{"formula": "thermal ALD cycle W(C₆H₆)₂ → purge → SiH₂I₂ → purge for WSi₂ on Si-terminated WSi₂(112) of the tetragonal phase", "case": "doses: 10 Pa for 2 s then 100 Pa for 10 s, with 5 s purges", "xc": "a mean-field microkinetic model on optB88-vdW//rev-vdW-DF2 (worse than guessing on published processes)", "remark": "this model missed its lab check; the model has no sink for the precursor's carbon, so any that stays limits growth; some by-products' volatility is assumed; saturation is unsure, as dense layers rebuild the surface; no growth of WSi2, with solid SiC favoured; that may be false, as this functional puts deposition too far uphill; the lack of growth may be false, as a ligand can't leave in the model", "net Si growth per cycle (100 °C) [atoms/nm²]": 0.00, "net W growth per cycle (100 °C) [atoms/nm²]": 0.00, "net Si growth per cycle (200 °C) [atoms/nm²]": 0.00, "net W growth per cycle (200 °C) [atoms/nm²]": 0.00}
{"formula": "thermal ALD of TiSi2 on Si-terminated C54-TiSi2(111) from Ti(CH3)2Cp2, then SiH4", "case": "doses: 10 Pa for 2 s then 100 Pa for 10 s, with 5 s purges", "xc": "a mean-field microkinetic model on optB88-vdW//rev-vdW-DF2 (worse than guessing on published processes)", "remark": "this model missed its lab check; the model has no sink for the precursor's carbon, so any that stays limits growth; saturation is unsure, as dense layers rebuild the surface; no growth of TiSi2, with solid SiC favoured; that may be false, as this functional puts deposition too far uphill; not yet steady", "net Si growth per cycle (400 °C) [atoms/nm²]": 0.00, "net Ti growth per cycle (400 °C) [atoms/nm²]": 0.00}
{"formula": "thermal ALD of TaSi₂ on its own Si-terminated (101̄2) face with Ta(N(CH₃)₂)5 in the first half-cycle and Si₃H₈ in the second", "case": "doses: 10 Pa for 2 s then 100 Pa for 10 s, with 5 s purges", "xc": "a mean-field microkinetic model on r²SCAN+rVV10//rev-vdW-DF2 (worse than guessing on published processes)", "remark": "this model missed its lab check; the model has no sink for the precursor's carbon, so any that stays limits growth; saturation is unsure, as dense layers rebuild the surface; no growth of TaSi2, with solid SiC favoured; that may be false, as this functional puts deposition too far uphill", "net Si growth per cycle (300 °C) [atoms/nm²]": 0.00, "net Ta growth per cycle (300 °C) [atoms/nm²]": 0.00}